Simulation summary

compound & space group & system & theory & remark & result \\
\hline
ferroelectric lithium tantalate & - & free carriers (electrons) & r²SCAN + spin-orbit coupling & - & thermoelectric power at 300 K and a carrier density of 1e+18 cm⁻³ -656 μV K⁻¹; thermoelectric power at 300 K and a carrier density of 1e+19 cm⁻³ -459 μV K⁻¹; thermoelectric power at 300 K and a carrier density of 1e+20 cm⁻³ -274 μV K⁻¹; thermoelectric power at 300 K and a carrier density of 1e+21 cm⁻³ -128 μV K⁻¹ \\
WO3 & Im-3 & electrons & HSE06 + spin-orbit coupling & - & thermoelectric power at 300 K and a carrier density of 1e+18 cm⁻³ -422 μV K⁻¹; thermoelectric power at 300 K and a carrier density of 1e+19 cm⁻³ -233 μV K⁻¹; thermoelectric power at 300 K and a carrier density of 1e+20 cm⁻³ -108 μV K⁻¹; thermoelectric power at 300 K and a carrier density of 1e+21 cm⁻³ -44 μV K⁻¹ \\
LaMgB$_3$O$_7$ & No. 67 & free carriers (electrons) & r²SCAN + spin-orbit coupling & - & thermoelectric power at 300 K and a carrier density of 1e+18 cm⁻³ -721 μV K⁻¹; thermoelectric power at 300 K and a carrier density of 1e+19 cm⁻³ -522 μV K⁻¹; thermoelectric power at 300 K and a carrier density of 1e+20 cm⁻³ -324 μV K⁻¹; thermoelectric power at 300 K and a carrier density of 1e+21 cm⁻³ -125 μV K⁻¹ \\
AuInSnSe3 & Cmcm & electrons & r²SCAN + spin-orbit coupling & The undoped crystal's own electrons and holes change the coefficient by 10 μV/K or more up to 10¹⁹ per cm³ at 600 K and up to 10¹⁹ at 900 K, and the second set's often at heavier doping and lower temperature too. Those values hang on the gap, and on giving electrons and holes the same relaxation time. r2SCAN usually makes a gap too narrow. HSE06 gives these bands a gap of 0.63 eV & thermoelectric power at 300 K and a carrier density of 1e+18 cm⁻³ -460 μV K⁻¹; thermoelectric power at 300 K and a carrier density of 1e+19 cm⁻³ -269 μV K⁻¹; thermoelectric power at 300 K and a carrier density of 1e+20 cm⁻³ -117 μV K⁻¹; thermoelectric power at 300 K and a carrier density of 1e+21 cm⁻³ -30 μV K⁻¹ \\
β-Sr$_2$GeN$_2$ & - & free carriers (electrons) & HSE06 + spin-orbit coupling & - & thermoelectric power at 300 K and a carrier density of 1e+18 cm⁻³ -14 μV K⁻¹; thermoelectric power at 300 K and a carrier density of 1e+19 cm⁻³ -41 μV K⁻¹; thermoelectric power at 300 K and a carrier density of 1e+20 cm⁻³ -91 μV K⁻¹; thermoelectric power at 300 K and a carrier density of 1e+21 cm⁻³ -21 μV K⁻¹ \\
Na$_2$B$_2$O$_4$(OH)$_4$·6H$_2$O & No. 2 & free carriers (electrons) & r²SCAN + spin-orbit coupling & - & thermoelectric power at 300 K and a carrier density of 1e+18 cm⁻³ -609 μV K⁻¹; thermoelectric power at 300 K and a carrier density of 1e+19 cm⁻³ -412 μV K⁻¹; thermoelectric power at 300 K and a carrier density of 1e+20 cm⁻³ -221 μV K⁻¹; thermoelectric power at 300 K and a carrier density of 1e+21 cm⁻³ -69 μV K⁻¹ \\
Ag$_2$SnSe$_2$S & No. 36 & hole carriers & HSE06 + spin-orbit coupling & - & thermoelectric power at 300 K and a carrier density of 1e+18 cm⁻³ 598 μV K⁻¹; thermoelectric power at 300 K and a carrier density of 1e+19 cm⁻³ 400 μV K⁻¹; thermoelectric power at 300 K and a carrier density of 1e+20 cm⁻³ 209 μV K⁻¹; thermoelectric power at 300 K and a carrier density of 1e+21 cm⁻³ 66 μV K⁻¹ \\
CaAu$_2$O$_4$ (calcium gold oxide) & No. 88 & hole carriers & r²SCAN + spin-orbit coupling & - & thermoelectric power at 300 K and a carrier density of 1e+18 cm⁻³ 604 μV K⁻¹; thermoelectric power at 300 K and a carrier density of 1e+19 cm⁻³ 408 μV K⁻¹; thermoelectric power at 300 K and a carrier density of 1e+20 cm⁻³ 228 μV K⁻¹; thermoelectric power at 300 K and a carrier density of 1e+21 cm⁻³ 130 μV K⁻¹ \\
Cs$_2$PdC$_2$ (cesium palladium carbide) & No. 164 & free carriers (electrons) & HSE06 + spin-orbit coupling & - & thermoelectric power at 300 K and a carrier density of 1e+18 cm⁻³ -556 μV K⁻¹; thermoelectric power at 300 K and a carrier density of 1e+19 cm⁻³ -364 μV K⁻¹; thermoelectric power at 300 K and a carrier density of 1e+20 cm⁻³ -196 μV K⁻¹; thermoelectric power at 300 K and a carrier density of 1e+21 cm⁻³ -68 μV K⁻¹ \\
Ba$_2$Bi$_2$O$_5$ (barium bismuth oxide) & No. 14 & hole carriers & HSE06 + spin-orbit coupling & - & thermoelectric power at 300 K and a carrier density of 1e+18 cm⁻³ 578 μV K⁻¹; thermoelectric power at 300 K and a carrier density of 1e+19 cm⁻³ 382 μV K⁻¹; thermoelectric power at 300 K and a carrier density of 1e+20 cm⁻³ 204 μV K⁻¹; thermoelectric power at 300 K and a carrier density of 1e+21 cm⁻³ 83 μV K⁻¹ \\
La3AgSnS7 & P63 & electrons & r²SCAN + spin-orbit coupling & - & thermoelectric power at 300 K and a carrier density of 1e+18 cm⁻³ -652 μV K⁻¹; thermoelectric power at 300 K and a carrier density of 1e+19 cm⁻³ -454 μV K⁻¹; thermoelectric power at 300 K and a carrier density of 1e+20 cm⁻³ -262 μV K⁻¹; thermoelectric power at 300 K and a carrier density of 1e+21 cm⁻³ -80 μV K⁻¹ \\
Ba$_3$AsN & No. 194 & hole carriers & HSE06 + spin-orbit coupling & - & thermoelectric power at 300 K and a carrier density of 1e+18 cm⁻³ 349 μV K⁻¹; thermoelectric power at 300 K and a carrier density of 1e+19 cm⁻³ 170 μV K⁻¹; thermoelectric power at 300 K and a carrier density of 1e+20 cm⁻³ 71 μV K⁻¹; thermoelectric power at 300 K and a carrier density of 1e+21 cm⁻³ 46 μV K⁻¹ \\
rock-salt lead selenide & - & free carriers (electrons) & r²SCAN + spin-orbit coupling & The undoped crystal's own electrons and holes change the coefficient by 10 μV/K or more up to 10¹⁸ per cm³ at 300 K, up to 10¹⁹ at 600 K and up to 10¹⁹ at 900 K, and the second set's often at heavier doping and lower temperature too. Those values hang on the gap, and on giving electrons and holes the same relaxation time. r2SCAN usually makes a gap too narrow. HSE06 gives these bands a gap of 0.14 eV & thermoelectric power at 300 K and a carrier density of 1e+18 cm⁻³ -167 μV K⁻¹; thermoelectric power at 300 K and a carrier density of 1e+19 cm⁻³ -108 μV K⁻¹; thermoelectric power at 300 K and a carrier density of 1e+20 cm⁻³ -51 μV K⁻¹ \\
Ba2GeO4 & P21/c & electrons & r²SCAN + spin-orbit coupling & - & thermoelectric power at 300 K and a carrier density of 1e+18 cm⁻³ -380 μV K⁻¹; thermoelectric power at 300 K and a carrier density of 1e+19 cm⁻³ -192 μV K⁻¹; thermoelectric power at 300 K and a carrier density of 1e+20 cm⁻³ -58 μV K⁻¹ \\
MgGa2SnAs4 & I-42m & holes & HSE06 + spin-orbit coupling & - & thermoelectric power at 300 K and a carrier density of 1e+18 cm⁻³ 448 μV K⁻¹; thermoelectric power at 300 K and a carrier density of 1e+19 cm⁻³ 261 μV K⁻¹; thermoelectric power at 300 K and a carrier density of 1e+20 cm⁻³ 110 μV K⁻¹; thermoelectric power at 300 K and a carrier density of 1e+21 cm⁻³ 42 μV K⁻¹ \\
Cu$_2$HgSiTe$_3$S & No. 8 & free carriers (electrons) & HSE06 + spin-orbit coupling & - & thermoelectric power at 300 K and a carrier density of 1e+18 cm⁻³ -290 μV K⁻¹; thermoelectric power at 300 K and a carrier density of 1e+19 cm⁻³ -123 μV K⁻¹; thermoelectric power at 300 K and a carrier density of 1e+20 cm⁻³ -45 μV K⁻¹ \\
Au$_2$P$_3$ (gold phosphide) & No. 12 & hole carriers & HSE06 + spin-orbit coupling & - & thermoelectric power at 300 K and a carrier density of 1e+18 cm⁻³ -12 μV K⁻¹; thermoelectric power at 300 K and a carrier density of 1e+19 cm⁻³ 20 μV K⁻¹; thermoelectric power at 300 K and a carrier density of 1e+20 cm⁻³ 70 μV K⁻¹; thermoelectric power at 300 K and a carrier density of 1e+21 cm⁻³ 24 μV K⁻¹ \\
LaH3 & Fm-3m & electrons & HSE06 + spin-orbit coupling & - & thermoelectric power at 300 K and a carrier density of 1e+18 cm⁻³ -442 μV K⁻¹; thermoelectric power at 300 K and a carrier density of 1e+19 cm⁻³ -336 μV K⁻¹; thermoelectric power at 300 K and a carrier density of 1e+20 cm⁻³ -168 μV K⁻¹; thermoelectric power at 300 K and a carrier density of 1e+21 cm⁻³ -80 μV K⁻¹ \\
Mg$_7$Si$_8$O$_{22}$(O$_2$) & No. 12 & free carriers (electrons) & HSE06 + spin-orbit coupling & - & thermoelectric power at 300 K and a carrier density of 1e+18 cm⁻³ -650 μV K⁻¹; thermoelectric power at 300 K and a carrier density of 1e+19 cm⁻³ -452 μV K⁻¹; thermoelectric power at 300 K and a carrier density of 1e+20 cm⁻³ -254 μV K⁻¹; thermoelectric power at 300 K and a carrier density of 1e+21 cm⁻³ -49 μV K⁻¹ \\
CaTi2O5 & Pmmn & electrons & HSE06 + spin-orbit coupling & - & thermoelectric power at 300 K and a carrier density of 1e+18 cm⁻³ -580 μV K⁻¹; thermoelectric power at 300 K and a carrier density of 1e+19 cm⁻³ -383 μV K⁻¹; thermoelectric power at 300 K and a carrier density of 1e+20 cm⁻³ -194 μV K⁻¹; thermoelectric power at 300 K and a carrier density of 1e+21 cm⁻³ -51 μV K⁻¹ \\
In2Si2O7 & Fd-3m & electrons & HSE06 + spin-orbit coupling & - & thermoelectric power at 300 K and a carrier density of 1e+18 cm⁻³ -345 μV K⁻¹; thermoelectric power at 300 K and a carrier density of 1e+19 cm⁻³ -161 μV K⁻¹; thermoelectric power at 300 K and a carrier density of 1e+20 cm⁻³ -45 μV K⁻¹ \\
SnB$_2$O$_3$F$_2$ & No. 157 & hole carriers & r²SCAN + spin-orbit coupling & - & thermoelectric power at 300 K and a carrier density of 1e+18 cm⁻³ 631 μV K⁻¹; thermoelectric power at 300 K and a carrier density of 1e+19 cm⁻³ 434 μV K⁻¹; thermoelectric power at 300 K and a carrier density of 1e+20 cm⁻³ 242 μV K⁻¹; thermoelectric power at 300 K and a carrier density of 1e+21 cm⁻³ 99 μV K⁻¹ \\
Y$_3$Rh$_9$Sn$_3$Si$_2$ (yttrium rhodium tin silicide) & No. 189 & hole carriers & r²SCAN + spin-orbit coupling & The undoped crystal's own electrons and holes change the coefficient by 10 μV/K or more up to 10²¹ per cm³ at 300 K, up to 10²¹ at 600 K and up to 10²¹ at 900 K, and the second set's often at heavier doping and lower temperature too. Those values, of which some even have their sign reversed, hang on the overlap, and on giving electrons and holes the same relaxation time. HSE06 gives these bands no gap & thermoelectric power at 300 K and a carrier density of 1e+18 cm⁻³ -7 μV K⁻¹; thermoelectric power at 300 K and a carrier density of 1e+19 cm⁻³ -7 μV K⁻¹; thermoelectric power at 300 K and a carrier density of 1e+20 cm⁻³ -5 μV K⁻¹; thermoelectric power at 300 K and a carrier density of 1e+21 cm⁻³ 7 μV K⁻¹ \\
KNaSO4 & P3m1 & electrons & HSE06 + spin-orbit coupling & - & thermoelectric power at 300 K and a carrier density of 1e+18 cm⁻³ -417 μV K⁻¹; thermoelectric power at 300 K and a carrier density of 1e+19 cm⁻³ -225 μV K⁻¹; thermoelectric power at 300 K and a carrier density of 1e+20 cm⁻³ -75 μV K⁻¹ \\
ScAl$_2$F$_9$ (scandium aluminum fluoride) & No. 164 & hole carriers & r²SCAN + spin-orbit coupling & - & thermoelectric power at 300 K and a carrier density of 1e+18 cm⁻³ 810 μV K⁻¹; thermoelectric power at 300 K and a carrier density of 1e+19 cm⁻³ 612 μV K⁻¹; thermoelectric power at 300 K and a carrier density of 1e+20 cm⁻³ 414 μV K⁻¹; thermoelectric power at 300 K and a carrier density of 1e+21 cm⁻³ 216 μV K⁻¹ \\
PbReO$_4$Cl & No. 31 & free carriers (electrons) & HSE06 + spin-orbit coupling & - & thermoelectric power at 300 K and a carrier density of 1e+18 cm⁻³ -680 μV K⁻¹; thermoelectric power at 300 K and a carrier density of 1e+19 cm⁻³ -482 μV K⁻¹; thermoelectric power at 300 K and a carrier density of 1e+20 cm⁻³ -287 μV K⁻¹; thermoelectric power at 300 K and a carrier density of 1e+21 cm⁻³ -101 μV K⁻¹ \\
zinc cyanamide & No. 166 & hole carriers & r²SCAN + spin-orbit coupling & - & thermoelectric power at 300 K and a carrier density of 1e+18 cm⁻³ 733 μV K⁻¹; thermoelectric power at 300 K and a carrier density of 1e+19 cm⁻³ 535 μV K⁻¹; thermoelectric power at 300 K and a carrier density of 1e+20 cm⁻³ 337 μV K⁻¹; thermoelectric power at 300 K and a carrier density of 1e+21 cm⁻³ 141 μV K⁻¹ \\
RBBF & No. 155 & hole carriers & r²SCAN + spin-orbit coupling & - & thermoelectric power at 300 K and a carrier density of 1e+18 cm⁻³ 723 μV K⁻¹; thermoelectric power at 300 K and a carrier density of 1e+19 cm⁻³ 525 μV K⁻¹; thermoelectric power at 300 K and a carrier density of 1e+20 cm⁻³ 327 μV K⁻¹; thermoelectric power at 300 K and a carrier density of 1e+21 cm⁻³ 135 μV K⁻¹ \\
delafossite LaCuO$_2$ & No. 166 & hole carriers & r²SCAN + spin-orbit coupling & - & thermoelectric power at 300 K and a carrier density of 1e+18 cm⁻³ 807 μV K⁻¹; thermoelectric power at 300 K and a carrier density of 1e+19 cm⁻³ 610 μV K⁻¹; thermoelectric power at 300 K and a carrier density of 1e+20 cm⁻³ 415 μV K⁻¹; thermoelectric power at 300 K and a carrier density of 1e+21 cm⁻³ 238 μV K⁻¹ \\
PbTaF$_7$ (lead tantalum fluoride) & No. 11 & hole carriers & r²SCAN + spin-orbit coupling & - & thermoelectric power at 300 K and a carrier density of 1e+18 cm⁻³ 663 μV K⁻¹; thermoelectric power at 300 K and a carrier density of 1e+19 cm⁻³ 464 μV K⁻¹; thermoelectric power at 300 K and a carrier density of 1e+20 cm⁻³ 268 μV K⁻¹; thermoelectric power at 300 K and a carrier density of 1e+21 cm⁻³ 89 μV K⁻¹ \\
CdSbP & C2 & electrons & r²SCAN + spin-orbit coupling & The undoped crystal's own electrons and holes change the coefficient by 10 μV/K or more up to 10¹⁸ per cm³ at 600 K and up to 10¹⁹ at 900 K, and the second set's often at heavier doping and lower temperature too. Those values hang on the gap, and on giving electrons and holes the same relaxation time. r2SCAN usually makes a gap too narrow. HSE06 gives these bands a gap of 0.69 eV & thermoelectric power at 300 K and a carrier density of 1e+18 cm⁻³ -356 μV K⁻¹; thermoelectric power at 300 K and a carrier density of 1e+19 cm⁻³ -171 μV K⁻¹; thermoelectric power at 300 K and a carrier density of 1e+20 cm⁻³ -63 μV K⁻¹ \\
ZnInGaTe$_4$ (zinc indium gallium telluride) & No. 82 & hole carriers & HSE06 + spin-orbit coupling & - & thermoelectric power at 300 K and a carrier density of 1e+18 cm⁻³ 396 μV K⁻¹; thermoelectric power at 300 K and a carrier density of 1e+19 cm⁻³ 225 μV K⁻¹; thermoelectric power at 300 K and a carrier density of 1e+20 cm⁻³ 114 μV K⁻¹; thermoelectric power at 300 K and a carrier density of 1e+21 cm⁻³ 35 μV K⁻¹ \\